Calculated properties

- orthorhombic Ag3Ta5 (No. 35): PET-MAD-S 1.6 (machine-learned potential) lowest Γ-point phonon frequency excluding acoustic modes (imaginary reported as negative) 15.55 cm⁻¹
- orthorhombic AuNiSn8 (No. 21): PET-OMat-S (machine-learned potential) lowest Γ-point phonon frequency excluding acoustic modes (imaginary reported as negative) 38.44 cm⁻¹